First-principles data

Task: estimate the DD-RSH-CAM result for nickel in an interstitial position (Ni_i) in B4C (No. 8).
Answer: nearest-neighbour Ni–B distance, charge state +2 2.03 Å, nearest-neighbour Ni–B distance, charge state +1 2.00 Å, nearest-neighbour Ni–B distance, charge state 0 1.98 Å and nearest-neighbour Ni–B distance, charge state -3 1.93 Å